Task: estimate the r2SCAN+rVV10 result for Hf(OtBu)4 adsorbed on Ru(0001), with a quarter layer of O in hcp hollows (2×2) (coverage 0.57 per nm², intact) (remark: a bond of the surface opens).
Answer: total Bader charge summed over the adsorbate atoms, net of nuclear charge 0.10 e and ΔΦ -1.01 eV

Task: estimate the HSE06 (relaxed in HSE06) + transition-state theory with r2SCAN prefactors result for O-site vacancy in 1:1 Ga:Zn amorphous oxide (cation atomic ratio) (162-atom sample no. 7) (remark: a learned potential made the glass; not checked against measurements).
Answer: activation energy of the defect diffusion coefficient, charge +2, 100–400 °C 1.72 eV and log10 of the diffusion pre-exponential factor D_0 in cm²/s, charge state +2, 100 to 400 °C -1.0

Task: estimate the harmonic transition-state theory on optB88-vdW//rev-vdW-DF2 result for *W(OH)F4 → *WOF4 + *H on t-WSi2(112) (tetragonal phase, Si-terminated) (remark: the same calculation in rev-vdW-DF2 missed its lab check on barriers).
Answer: 200 °C forward rate constant, log10(k/s⁻¹) -0.2, 300 °C forward rate constant, log10(k/s⁻¹) 2.2 and 400 °C forward rate constant, log10(k/s⁻¹) 3.9

Q: What does PBEsol on r2SCAN geometries give for Mg on B's site at the coherent twin boundary on (111) in BN (F-43m) (a rotation twin, charge -1) (remark: not checked against measurements)?
A: The dopant segregation energy at the site closest to the fault plane, taken from the side of the polar fault with the lower dopant energy, negative values meaning segregation is favored is -0.123 eV and the dopant segregation energy at the most favorable site near the fault, taken from the side of the polar fault with the lower dopant energy, negative values meaning segregation is favored is -0.321 eV.